First-principles data

With BEEF-vdW, we obtain for Nb3Co8Ag [#156] (under 12 GPa) a magnetic moment per atom of 0.23 Bohr magnetons per atom.

With HSEsol, we obtain for C10H22MnN4O16P4 [#2] (under 7.5 GPa) a magnetic moment per atom of 0.09 Bohr magnetons per atom.

Calculations on Fe4B3 [#15] (under +4.5% shear between [001] and [010]) with GGA-PBEsol yield a magnetic moment per atom of 0.88 Bohr magnetons per atom.

Calculations on FePt2Ni [#139] with r²SCAN yield a magnetic moment per atom of 1.23 Bohr magnetons per atom.

Calculations on Na3PuO4 [#69] (+3.6% (001) biaxial strain, out-of-plane dimension fixed) with PBE0 yield a magnetic moment per atom of 0.38 Bohr magnetons per atom.

Calculations on AuMnS2 [#13] with HSE yield a magnetic moment per atom of 0.50 Bohr magnetons per atom.

Calculations on Cs2ReF6 [#164] with OFR2 yield a magnetic moment per atom of 0.33 Bohr magnetons per atom.

Calculations on FePd3Ag [Cmcm] with r²SCAN yield a magnetic moment per atom of 0.83 Bohr magnetons per atom.

With GGA-PBEsol, we obtain for LaErAg2Si2 [#164] a magnetic moment per atom of 0.44 Bohr magnetons per atom.

With GGA-PBEsol, we obtain for CrV2S4 [P-1] a magnetic moment per atom of 0.00 Bohr magnetons per atom.

Calculations on HfVO4 [#109] (+1.5% [100] uniaxial strain) with r²SCAN yield a magnetic moment per atom of 0.17 Bohr magnetons per atom.

With rSCAN, we obtain for B2 RhMn a magnetic moment per atom of 2.08 Bohr magnetons per atom.